First-principles data

VRh3 (space group Pm-3m) by PBEsol+SOC (remark: doubtful: it includes the strain energy of another functional's geometry) → ΔH_f -0.39 eV per atom
ordered PdGe0.25Si0.75 (space group R3) by LAK (remark: doubtful: it includes the strain energy of another functional's geometry) → ΔH_f -0.13 eV per atom
Li2Au3H6 (space group C2/m) by SevenNet-l3i5 (machine-learned potential) → ΔH_f 0.00 eV per atom
ZrSiGe2 (space group P3m1) by LDA → ΔH_f 0.35 eV per atom
Hg6SeS2Te3 (space group P31m) by PET-OMat-S (machine-learned potential) → ΔH_f -0.13 eV per atom
ordered SnS1.25Se0.75 (space group Cm), Cm order with 54% unlike pairs by PBE+D3(BJ) → ΔH_f -0.46 eV per atom
Co5C8 (space group F-43m) by optB88-vdW (remark: doubtful: it includes the strain energy of another functional's geometry) → ΔH_f 1.15 eV per atom
RbSrLaWO6 (space group F-43m) by GGA-PBEsol → ΔH_f -2.78 eV per atom